the gas-phase reaction [NbCl5]2 → 2 NbCl5; a collision-limit estimate on ωB97M-V//PBE0-D3(BJ) (remark: not checked against measurements; at the collision or kT/h limit); upper bound on log10(k∞/s⁻¹) at 300 °C: 13.1
the aqueous cleavage of the Si-N bond of SiCl(OH)2-NHSiH3 (a cluster model of nitride with leftover Cl) by F⁻, 3 further explicit waters, etchant at 1 mol/L, associative path; ωB97M-V/SMD//B3LYP-D4 (remark: this method missed its lab check; a lower path may exist; ωB97M-V's Si-N barriers are far below those from measured etch rates); largest free energy barrier at 25 °C measured from the reactants or any preceding minimum: 88.1 kJ mol⁻¹; decadic logarithm of the Eyring–Polanyi rate per bond in s⁻¹ at 25 °C with etchant at 1 mol dm⁻³: -2.6; dilute-limit log k at 25 °C (k = second-order Eyring rate constant per bond in M⁻¹ s⁻¹): -0.1
wurtzite cadmium sulfide, interstitial Ni atom (Ni_i); G₀W₀@r2SCAN + r2SCAN+rVV10 relaxation energies (remark: a lower state may be missing; less sure for a partly filled d or f shell; not converged with the cell's size; not checked against measurements); (0/+1) thermodynamic transition level above the valence band edge: 2.35 eV
near-interface Si dangling-bond defect backed by one N and two C at nitrided SiO2 on 4H-SiC(11-20), 0.6 Å into the 4H-SiC from interface 2, total charge 0, reaction: Si• + H2 → Si-H + H; RPBE (remark: one path at one site in one model; the end was held apart, and is no minimum; the same calculation in HSE06 missed its lab check); reaction energy, ΔE: 0.62 eV
non-crystalline In-Zn oxide of metal composition In:Zn = 1:1, O atom (neighbours Zn at 1.90 Å (which has 4 O), In at 2.23 Å (6 O), In at 2.31 Å (5 O), In at 2.32 Å (6 O)), melt-quench model no. 4, without defects, 1 eV smearing, energy calibration from the experimental ZnO peak position; r2SCAN with half a core hole (remark: not checked against measurements; a learned potential made the glass); O K-edge absorption cross section at the 1st of 3 peaks: 1.03 Mb; O K-edge XANES peak height (absolute cross section, 2nd of 3 peaks): 0.79 Mb; O K-edge XAS peak height (absolute cross section, 3rd of 3 peaks): 0.80 Mb
Ti3Al (P63/mmc); optB88-vdW//rev-vdW-DF2; ΔHf(298 K), harmonic approximation: -0.283 eV atom⁻¹
cyclo[CH2CH2CHCHCH](ad) → HCp(ad) + H(ad) step on the mixed Co/Si termination of CoSi(100); harmonic transition-state theory on optB88-vdW//rev-vdW-DF2 (remark: the same calculation in rev-vdW-DF2 missed its lab check on barriers); base-10 logarithm of the forward reaction rate constant in s⁻¹ at 200 °C: 2.6; base-10 logarithm of the forward reaction rate constant in s⁻¹ at 300 °C: 4.4; base-10 logarithm of the forward reaction rate constant in s⁻¹ at 400 °C: 5.6; log10 of the reverse rate constant in s⁻¹ at 300 °C, per site at unit coverages: 7.9
H* + Nb(CH3)3Cl2* → HCl* + Nb(CH3)3Cl* on Si-terminated NbSi2(10-12); harmonic transition-state theory on rev-vdW-DF2 (remark: this method missed its lab check on barriers; a lower path, on which other bonds change too, may exist); log10 k_fwd (s⁻¹ per site, unit coverages) at 200 °C: -5.3; log10 k_fwd (s⁻¹ per site, unit coverages) at 300 °C: -1.9; log10 k_fwd (s⁻¹ per site, unit coverages) at 400 °C: 0.5; log10 of the reverse rate constant in s⁻¹ at 300 °C, per site at unit coverages: 4.2
fluorite-type scandium dihydride; RPBE + Boltzmann transport with electron-phonon scattering (remark: the same calculation in r2SCAN missed its lab check on Hall coefficients for a constant mean free path); ordinary low-field Hall coefficient RH at 295 K (negative for electrons): 0.128 ×10⁻¹⁰ m³/C; 295 K carrier Hall mobility (phonon scattering only): 0.95 cm²/Vs
α-quartz SiO2(0001) with 9.7 geminal silanols per nm², Hf atom (bonded to 4 I, and to O of the surface) of intact adsorbed HfI4, coverage 0.70 per nm²; HSE06 ΔSCF on r2SCAN+rVV10 geometries (remark: its lab check passed, but had no case like this; its calibration, in a metal, may not carry over; less sure for a transition metal in a compound); Hf 4f7/2 core ionization energy (relative to the vacuum level of the surface with no adsorbate, calibrated using one experimental peak): 22.66 eV
monoclinic hafnium oxide (#14), Al–vacancy defect pair (AlHf–VO), charge 0, spin 1/2, on the O site with 3 Hf at a mean 2.08 Å, about C1 symmetry, nucleus: Al with 5 O at 1.84 to 2.05 Å, part of the defect, 4.31 Å from the atom with the most spin; PBEsol on HSE06 geometries (remark: the isotropic part lacks core polarization); isotropic component of the aluminum-27 hyperfine interaction: 55.0 MHz; axial hyperfine coupling constant b of ²⁷Al with A∥ = a + 2b: 3.04 MHz
the reaction CHOH* → HCO* + H* on Pt(111); RPBE//rev-vdW-DF2 (remark: not checked against measurements); surface reaction energy ΔE, each adsorbate in its own cell: -0.15 eV
otherwise clean Si(001)-2×1, reaction SiH2Cl* → SiH2* + Cl* (decomposition of an adsorbed fragment; the group's Cl moves to a surface Si atom that is two bonds from its site, and its Si atom bonds to a surface Si atom that is bonded to its site) at neighbouring atoms of two dimers in one row (Si-SiH2Cl and Si-Cl), 2.36 nm² cell; transition-state theory on RPBE//r2SCAN+rVV10 (remark: r2SCAN+rVV10 missed its lab check on barriers; a spin crossing wasn't calculated; its electronic state is in doubt); lg(k/s⁻¹) at 400 °C: 6.8; lg(k/s⁻¹) at 600 °C: 8.0; lg(k/s⁻¹) at 800 °C: 8.8; lg(k/s⁻¹) at 1000 °C: 9.3
polar Pca2₁ HfO2 with cation-site fractions of 6.25% La and 3.12% W, 0 GPa, one Hf29La2WO64 quasirandom supercell, spatially uniform +P to −P switching, tetragonal pathway; r2SCAN+rVV10 (remark: not checked against measurements); energy barrier to polarisation reversal, ΔEb: 54.2 meV per formula unit; energy difference between the reversed and initial states at fixed dopant positions: -10.5 meV per formula unit; spontaneous polarization Ps (half the switched charge along c): 51.6 μC cm⁻²
hexagonal La2O3 (P-3m1), Mn on La's site, net spin 2 μB at charge +2 and 3 μB at charge +1; HISS + one-dimensional multiphonon theory with HSE06 coupling (remark: one charge is never the lowest (negative U); the carrier changes its orbital on the way; the host also self-traps holes; from an extrapolated curve; such values missed their lab check badly, and real capture can be far faster); hole capture cross section by direct multiphonon emission at 300 K for the defect in charge state +1: 3.8e-17 cm²
B19′ ZrCu, r²SCAN geometry, a < b < c setting; HSE06 + Boltzmann transport with a constant relaxation time (remark: the same calculation in r2SCAN missed its lab check on Hall coefficients for a constant mean free path; the lattice has imaginary phonons at 295 K in one or more functionals; the mean Hall coefficient's sign depends on the scattering that is assumed); ordinary Hall coefficient R0 in the weak-field limit at 295 K, averaged over directions (negative for electron-like carriers): 0.008 ×10⁻¹⁰ m³/C
a-Si3N4 surface bearing 4.3 NH2 groups and 4.3 NH groups per nm², dichlorobis(cyclopentadienyl)hafnium adsorbed on a full inhibitor layer of acetic acid (bound by AcOH + NH2* → C2H3O2* + NH3; 4.3 per nm²), less one molecule per cell,, slab cell with a surface area of 1.16 nm²; transition-state theory on r2SCAN+rVV10 (remark: not checked against measurements; one patch of a glass that a learned potential made; the slab has a lower form; with estimated vibrations); activation energy for molecular desorption from the Arrhenius equation at 250 °C: 0.94 eV; log10 of the prefactor of molecular desorption in s⁻¹ at 250 °C: 17.6; log10 of the rate constant for non-dissociative desorption in s⁻¹ at 150 °C: 6.5; log10 of the rate constant for non-dissociative desorption in s⁻¹ at 250 °C: 8.6; log10 of the rate constant for non-dissociative desorption in s⁻¹ at 350 °C: 10.1
180° ferroelectric domain wall parallel to (110) in the polar orthorhombic (Pca2_1) phase of Hf0.75Zr0.25O2, with the tetragonal pattern kept and the polar layers in register, cations ordered with one Zr in each 12-atom cell; HSE06 on r2SCAN+rVV10 geometries (remark: not checked against measurements); computed bandgap (of a single domain, on the supercell's k-mesh): 5.83 eV; computed bandgap (with the walls, on the supercell's k-mesh): 5.73 eV; VBM energy measured from the VBM of a single domain: 0.11 eV; conduction band edge relative to a single domain's: 0.01 eV
gas-phase ion-pair formation e⁻ + AlF3(SMe2) → AlF3⁻ + Me2S⁺ + e⁻; r2SCAN-D4//ωB97X-D3(BJ) (remark: not checked against measurements); 0 K thermochemical threshold energy: 8.67 eV
F/Cu(110) with 11.2 F atoms nm⁻² adsorbed on the originally clean surface, removal of one surface atom as CuF(g), A = 0.72 nm² per surface cell; r2SCAN+rVV10 (remark: not checked against measurements; a rebuilt layer, which a real surface needn't reach; an upper bound); ΔE_removal at the most favorable site found, with any ligands drawn from the surface: 3.61 eV
gaseous MoO(OH)2, name: dihydroxooxomolybdenum; r2SCAN-D4//ωB97X-D3(BJ) (remark: not checked against measurements; a ground state's spin is unsure); vertical IP: 8.30 eV; adiabatic ionization potential: 7.76 eV; vertical first electron affinity: 0.84 eV; adiabatic electron affinity: 1.15 eV
a-SiC:H (42 at.% H, Si40C44H60), reaction Si-H + NH3 → Si-NH2 + H2 of one molecule with one Si-H bond, at one 1.49 Å bond picked as typical, with the attacked Si bonded to 1 H, 2 C and 1 Si, and the leaving H to 1 Si, at the transition state; r2SCAN+rVV10 (remark: the glass is a bond-switching model); partial charge of the attacked silicon from Bader analysis: 1.66 e; q_Bader(leaving H): -0.49 e; atoms-in-molecules (AIM) net charge of the molecule's nitrogen: -1.48 e; Bader charge q(H) of the transferred atom: 0.37 e
monolayer WS2 on a polar monolayer of α-In2Se3-type Ga2S3, 2×2 on √3×√3 cells, rotated by 30°, the polar layer strained to fit, the polar layer's dipole towards WS2, which lies on its fourfold side; rev-vdW-DF2 (remark: not checked against measurements); valence-band offset ΔEv (WS2 minus polar layer): -0.216 eV; energy of the highest WS2 valence state with respect to the vacuum underneath the polar layer: -7.245 eV; energy of the WS2 conduction band minimum minus that of the polar layer: 0.054 eV; E_CBM(WS2) − E_vac(below the polar layer): -5.358 eV
wurtzite AlN containing 16.7 at.% yttrium relative to total cations, (0001)-oriented film at -1% biaxial strain, single Al40Y8N48 special quasirandom structure, monodomain; r2SCAN+rVV10 (remark: this method missed its lab check); effective piezoelectric coefficient d33,f of a clamped film along the film normal: 5.13 pm/V
an isolated pair of neutral Mo and Tl atoms, lowest electronic state found, relative to the separate atoms; scalar-relativistic LDA (remark: not checked against measurements); pair potential V(r) at r = 0.4 Å: 7749.6 eV; pair potential V(r) at r = 0.45 Å: 5406.4 eV; pair potential V(r) at r = 0.5 Å: 3865.5 eV; pair potential V(r) at r = 0.6 Å: 2127.3 eV; pair potential V(r) at r = 0.7 Å: 1239.6 eV; pair potential V(r) at r = 0.8 Å: 735.3 eV
cubic molybdenum (Mo) (#229), free-standing 0.6 nm diameter [111] nanowire, 5 atoms per unit cell; DFT (r2SCAN) (remark: not checked against measurements); E − E_bulk per atom at 0 K: 2.098 eV atom⁻¹; surface excess energy based on nominal area at 0 K: 3.24 J m-2
amorphous oxide with a metal composition of In:Ga:Zn = 1:2:1, O atom (bonded to 2 In and 2 Zn; 3.78 Å from the defect) at an O vacancy holding two H (charge +2; as one H on metal and a hydroxyl; the missing O was bonded to 1 In, 2 Ga and 1 Zn; nearest metals Zn at 1.8 Å, In at 2.0 Å, Ga at 2.4 Å, Ga at 2.8 Å and Ga at 3.2 Å); HSE06 on r2SCAN geometries (remark: such values missed their lab check; a learned potential made the glass; includes a lasting rearrangement of the glass); ¹⁷O quadrupole coupling C_Q (eQV_zz/h): 1.47 MHz
chd adsorbed on Si-terminated hexagonal MoSi2(10-11), chd: 1,3-cyclohexadiene; r2SCAN+rVV10//rev-vdW-DF2 (remark: the same calculation in rev-vdW-DF2 missed its lab check on binding energies); ΔG of adsorption at 200 °C and a pressure of 10 Pa, harmonic adsorbate model: -0.32 eV; ΔG of adsorption at 300 °C and a pressure of 10 Pa, harmonic adsorbate model: -0.04 eV; ΔG of adsorption at 400 °C and a pressure of 10 Pa, harmonic adsorbate model: 0.24 eV
SiGe (space group F-43m) doped with B to 1.5×10²¹ cm⁻³ (6.25% substitution of Si), ordered alloy, periodically repeated neutral dopants, lattice constants fixed at the undoped r2SCAN values, no SOC; DFT (r2SCAN) (remark: the same calculation in HSE06 missed its lab check); optical effective mass m*_opt (undoped host, rigid bands, same hole concentration): 0.347 m_0; unscreened plasma energy of the undoped host in the rigid-band approximation at the same hole concentration: 2.41 eV
the aqueous cleavage of the Si-C bond of Si(OH)3-CH2SiH3 (a cluster model of SiC or SiCO) by HF, 4 further explicit waters, etchant at 1 mol/L, an alternative to the lowest path found, associative path; LC-ωPBE-D3(BJ)/SMD//B3LYP-D4 (remark: this method missed its lab check); largest free energy barrier at 25 °C measured from the reactants or any preceding minimum: 179.1 kJ mol⁻¹
CH3N(C)CH2CCH2 adsorbate on Ni(111); rev-vdW-DF2; shortest C–Ni bond length between adsorbate and surface: 1.84 Å; shortest H–Ni bond length between adsorbate and surface: 1.76 Å; maximum C-N bond length within the adsorbate: 1.47 Å; longest C-C bond length in the adsorbate: 1.51 Å; C-H bond length of the adsorbed species: 1.15 Å
N on the O sublattice at the 180° domain boundary on (010) in polar orthorhombic Hf0.5Zr0.5O2 (Pca2_1, No. 29), with the tetragonal pattern reversed and the polar layers in register, which is locally Pbca, cations ordered in planes that alternate along c, at +1% biaxial strain across the polar axis, charge -1, defect at (0.25, 0.75, 0.25) of the non-polar parent's cell, 3-fold O site, one defect per 53 Å² of wall; r2SCAN+rVV10; minimum bond length at N in the minimum-energy configuration at the domain wall: 2.02 Å; N Bader charge at the energetically favored wall site: -1.69 e; shortest bond distance around N in the more stable domain: 2.01 Å; QB(N), lower-energy domain: -1.69 e